Simulation summary

| formula | symmetry | system | method | remark | result | experiment |
|---|---|---|---|---|---|---|
| La2CdMnO6 | P21/c | - | PBE | - | calculated least direct gap 1.91 eV | - |
| ZnMoN2 | P63/mmc | - | r2SCAN, with faces that PET-OMat relaxed and DFT didn't | - | formation energy of a 5 nm particle, from slabs that a learned potential alone relaxed -0.286 eV per atom | - |
| Cs2RuH6Te | P-3m1 | - | r2SCAN | - | density 4.04 g/cm³; energy above competing phases 230 meV/atom; cohesive energy 2.54 eV/atom | - |
| Sc3Ni2In4 | P-6 | - | r2SCAN | - | formation energy -0.54 eV/atom | - |
| ScNi2As | P63/mmc | - | r2SCAN | - | calculated band gap 0.00 eV | - |
| Y4P3 | I4/mmm | - | r2SCAN+rVV10 | - | volume 25.1 Å³/atom | - |
| Mg13Pb6 | P-3m1 | - | r2SCAN | - | magnetic moment 0.00 μB/atom | - |
| NaTl3Se4 | I422 | - | r2SCAN | - | magnetic moment 0.00 μB/atom | - |
| AlV3O6 | R3 | - | r2SCAN+rVV10 | - | largest atomic moment 1.46 μB; magnetisation 0.00 T | - |
| Na2Ni3O5 | C2/m | - | r2SCAN+U | - | formation energy -1.29 eV/atom | - |
| NaCo2O4 | C2/m | - | r2SCAN | the magnetic order is undecided | magnetic moment 0.00 μB/atom | - |
| CaWO4 | F-43m | - | HSE06 | - | formation energy -2.58 eV/atom | CaWO4 (tetragonal, I41/a): formation enthalpy = -1640.2 kJ/mol (298 K) |
| LiNi3O4 | Cmmm | element: Li | r2SCAN+U | - | energy above rivals once emptied of Li -3 meV per atom | - |
| Ga2AlTe3 | C2/m | - | HSE06 | - | calculated band gap 1.90 eV | - |
| BeZrF6 | Fm-3m | - | PBE | - | volume 13.6 Å³/atom | - |
| NaAgSnSe2 | P21/m | - | HSEsol | - | calculated band gap 0.88 eV | - |